DFT results

ordered Sn$_{0.125}$Si$_{0.875}$ (space group P$\bar{4}$3m, No. 215), P$_{Si}$ (next to 4 Si), substitution level 1/28 | r2SCAN meta-GGA | energy of substitution: 0.46 eV